## Rb₁₂O₅F₂ (C2/m)
DFT (r2SCAN) results
magnetic moment per atom: 0.0 μ_B/atom

## La₁₂In₂₀O₄₇S (P1)
hybrid DFT (HSE06) results
magnetic moment per atom: 0.0 μ_B/atom

## Sr3IrZn3 (Cmcm)
r2SCAN+rVV10 results
magnetic moment per atom: 0.0 μ_B/atom

## MgAlO(PO₄) (Pnnm)
DFT (r2SCAN) results
magnetic moment per atom: 0.0 μ_B/atom

## Ba₃Pd₂Bi₇ (Cmmm)
r2SCAN+rVV10 results
magnetic moment per atom: 0.0 μ_B/atom

## Tl3VSe4 (I-43m)
DFT (r2SCAN) results
magnetic moment per atom: 0.0 μ_B/atom

## CaTi2SnO6 (Pmn21)
DFT (r2SCAN) results
magnetic moment per atom: 0.0 μ_B/atom

## Ca₂HfF₈ (C2/m)
r2SCAN+rVV10 results
magnetic moment per atom: 0.0 μ_B/atom

## KCaFe₄P₄ (P4/mmm)
DFT (r2SCAN) results
magnetic moment per atom: 0.0 μ_B/atom

## Ca5Dy3Mn3Ti5O24 (P1)
hybrid DFT (HSE06) results
remark: 4f moments left out
magnetic moment per atom: 0.3 μ_B/atom

## HfTaN (P-3m1)
DFT (r2SCAN) results
magnetic moment per atom: 0.0 μ_B/atom

## LiAsN₂ (Pna2₁)
DFT (r2SCAN) results
magnetic moment per atom: 0.0 μ_B/atom

## Ca₇CrZr₄O₁₆ (Cm)
DFT (r2SCAN) results
remark: the magnetic order is undecided
magnetic moment per atom: 0.1 μ_B/atom

## Pr2Zr3O8Br2 (Pbcn)
DFT (r2SCAN) results
remark: 4f moments left out
magnetic moment per atom: 0.0 μ_B/atom

## As2Te2S (R-3m)
DFT (r2SCAN) results
magnetic moment per atom: 0.0 μ_B/atom

## KAgZrS₃ (Cmcm)
DFT (r2SCAN) results
magnetic moment per atom: 0.0 μ_B/atom